Fluorine on the oxygen site in vanadia (Cc) (4a (0.39, 0.24, 0.61)) was studied in r²SCAN with HSE06 band edges (remark: further charges may be stable), where its (1+/0) CTL above the VBM equals 2.62 eV and its (1+/0) CTL below the CBM equals 0.35 eV. S on Ge's site in GeSiS3 (P21/c) was studied in r²SCAN+rVV10 with HSE06 band edges (remark: further charges may be stable), where its (2+/0) CTL above the VBM equals 0.10 eV, its (2+/0) CTL below the CBM equals 2.80 eV, its (0/4-) CTL above the VBM equals 1.64 eV and its (0/4-) CTL below the CBM equals 1.26 eV.